DFT results

HSE run on Si-I, Te–vacancy pair, charge 0, spin 1, about C3v symmetry, nucleus: Si with 4 Si at 2.36 Å, 3.95 Å from the atom with the most spin, mean of 3 alike (remark: the ground state is unsure; the isotropic part lacks core polarization) finished: ²⁹Si Fermi contact term = -8.43 MHz, ²⁹Si anisotropic hyperfine parameter b (with A∥ = a + 2b) = -1.50 MHz